AM05 predicts that CaNi2AlIn (space group I-4m2, No. 119) has an electronic DOS in a window of about ±0.2 eV centered on the Fermi energy of 0.611 states/eV per atom.
rMS-RPBEl gives InGa2NAsP (space group Cm, No. 8) (remark: doubtful: it includes the strain energy of another functional's geometry) an E_rel (reference: Pm ordering, 67% unlike pairs) of 5.025 meV per atom.
r2SCAN+rVV10 predicts that HfZrSnTe6 (space group P3m1, No. 156) has a ΔHf of -0.72 eV/atom.
DFT (r2SCAN) gives a sheet of NbS2 a workfunction of 5.40 eV.
PET-OMAD-S (machine-learned potential) gives ordered Mg4Ag3Al0.5Ga0.5 (space group I4/mmm, No. 139) a mean atomic volume of 17.9 Å³/atom.
DFT (PBEsol) gives ordered Cd2Sn0.5Si0.5O4 (space group P2/m, No. 10) (at 1.5 GPa) a me* of 0.16 m₀.
hybrid DFT (HSE06) gives LiMnIrO6 (space group P312, No. 149) (remark: doubtful) a magnetic moment of 0.11 Bohr magnetons per atom.
PET-OMat-S (machine-learned potential) predicts that Nb5WSi4 (space group P4/mmm) has a bulk elastic modulus of 175 GPa.
SCAN predicts that Hf2Ir2Co2GaAl (space group P-4m2) has a calculated energy band gap of 0.00 eV.
DFT (r2SCAN) gives In4GaAs3Sb2 (space group Imm2) (+2.25% biaxial strain in the (010) plane, other dimensions held) an electronic DOS in a window of about ±0.2 eV centered on the Fermi energy of 0.539 states/eV per atom, an elastic strain energy of 11.30 meV per atom and a mean biaxial stress (tension positive) of 3.086 GPa.
WC predicts that Ag2As2S7 (space group C2/m, No. 12) (lattice fixed to that of Ag2P2S7) has an electronic DOS in a window of about ±0.4 eV centered on the Fermi energy of 0.623 states/eV per atom.
DFT (PBEsol) gives IrNiPd4 (space group Amm2) an electronic DOS in a window of about ±0.2 eV centered on the Fermi energy of 1.876 states/eV per atom, a near-EF spin polarization of -33.86 % and a maximum spin magnetic moment on a single atom of 0.881 μ_B.
MACE-MPA-0 (machine-learned potential) predicts that CoPtIr2Si4 (space group Pm, No. 6) has a mean atomic volume of 14.1 Å³/atom.
hybrid DFT (HSE06) gives P2-type NaCoO2 (applied [1-100]–[0001] shear of +4.5%) an elastic strain energy of 3.684 meV per atom and a shear stress component of 2.746 GPa.
DFT (r2SCAN) predicts that BeCdSi2As4 (space group I-4, No. 82) (remark: doubtful) has a me* of 0.26 m₀.
EV93 gives ZnGeP2 (space group Pmn21, No. 31) a calculated energy band gap of 0.23 eV. In experiments on ZnGeP2 (chalcopyrite, I-42d), the band gap is 2.2 eV (298 K).
rVV10 gives C10H15N3S8 (space group P1, No. 1) (remark: without LO-TO splitting) a highest phonon wavenumber at q = 0 (without LO–TO splitting) of 3270 cm-1.
rev-vdW-DF2 gives B4NP2As (space group Pmm2, No. 25) (at 1 GPa) a mean atomic volume of 14.1 Å³/atom.
DFT (PBEsol) gives 87R-SiC (space group R3m, No. 160) (+2.4% (0001) biaxial strain, out-of-plane dimension fixed) a calculated energy band gap of 1.77 eV. As measured, unstrained SiC (4H, P63mc) has a band gap of 3.1 eV (298 K).
OFR2 predicts that RuCo5Cu2 (space group Immm, No. 71) has an electronic DOS in a window of about ±0.2 eV centered on the Fermi energy of 1.074 states/eV per atom, a near-EF spin polarization of -43.43 % and a maximum spin magnetic moment on a single atom of 1.731 μ_B.
MACE-MPA-0+D3(BJ) (machine-learned potential) gives La3Y2AlO9 (space group P3m1) (remark: without LO-TO splitting) a highest phonon wavenumber at q = 0 (without LO–TO splitting) of 644 cm-1.
PBEsol+D3(BJ) gives C4H6S4 (space group P21/c, No. 14) (remark: doubtful: it includes the strain energy of another functional's geometry) a ΔHf of -0.03 eV/atom.
vdW-DF3-opt1 predicts that W2Ru5 (space group R-3m, No. 166) (biaxially strained by -1.2% in the (0001) plane) has an electronic DOS in a window of about ±0.2 eV centered on the Fermi energy of 1.106 states/eV per atom.
DFT (PBEsol) predicts that MnIr4Ge6 (space group I-42m) (remark: not the ground state) has a ΔHf of -0.21 eV/atom.